## (110)-oriented ordered W0.6Mo0.4 surface [I4/mmm], 4.4 Å thick film
PET-OMat-S (machine-learned potential) results
E_surf: 2.88 J m-2

## magnesium acetylide (MgC2) [I4/mmm], (001) slab, 16.9 Å thick film
PET-OMAD-S (machine-learned potential) results
E_surf: 1.06 J m-2

## (0001)-oriented trigonal tellurium surface, 17.9 Å thick film
PBE results
E_surf: 0.41 J m-2

## (010)-oriented SnSi3CGe3 surface [Cm], 9.5 Å thick film
PBE results
E_surf: 0.68 J m-2

## cupric oxide (CuO) [P42/mmc], (101) slab, 12.6 Å thick film
vdW-DF-cx results
remark: doubtful: it includes the strain energy of another functional's geometry
E_surf: 0.92 J m-2

## (001)-oriented RuCo4 surface [C2/m], 10.5 Å thick film
PBEsol results
E_surf: 3.14 J m-2

## MnP-type PdSi [Pnma], (001) surface, 12.4 Å film
PBE results
E_surf: 1.52 J m-2

## Sc2InN3 [P-3m1], (10-10) surface, 11.3 Å film
PBE results
E_surf: 2.61 J m-2

## ZnGeN2 [R3m], (11-20) surface, 4.8 Å film
PBE results
E_surf: 1.26 J m-2

## (11-20)-oriented CuPt-ordered Ga0.5Al0.5As surface [R3m], 8.0 Å thick film
BLYP results
remark: doubtful: it includes the strain energy of another functional's geometry
E_surf: 0.53 J m-2

## (10-11)-oriented BaMg2Sb2 surface [P-3m1], 14.9 Å thick film
PET-OMat-S (machine-learned potential) results
E_surf: 0.57 J m-2

## tantalum diarsenide (TaAs2) [C2/m], (110) slab, 6.2 Å thick film
PBEsol results
E_surf: 1.55 J m-2

## (001)-oriented alpha-cristobalite silica surface, 15.5 Å thick film
PBE+D3 results
remark: doubtful: it includes the strain energy of another functional's geometry
E_surf: 2.11 J m-2
measured: SiO2 (amorphous): mean surface energy 0.259 J/m² (296 K, heat of solution)

## (001)-oriented monoclinic zinc tungstate surface, 5.0 Å thick film
PBE results
E_surf: 0.45 J m-2

## Ti2CO [R-3m], (10-10) surface, 3.5 Å film
MACE-MPA-0 (machine-learned potential) results
E_surf: 2.30 J m-2

## rubidium hexafluoroarsenate (RbAsF6) [R-3], (11-20) slab, 11.4 Å thick film
LDA results
remark: doubtful: it includes the strain energy of another functional's geometry
E_surf: 0.34 J m-2